Ca and Hf co-doped wurtzite Al0.67Sc0.33N (4.17% and 4.17% of cation sites, respectively), 0 GPa, Al28Sc16Hf2Ca2N48 quasirandom supercell, single configuration by r2SCAN+rVV10 → average Born dynamical charge of Ca transverse to the c axis 2.13 e, average Born effective charge of Ca along the c axis 2.09 e, average Born dynamical charge of N transverse to the c axis -2.79 e, average Born effective charge of N along the c axis -2.97 e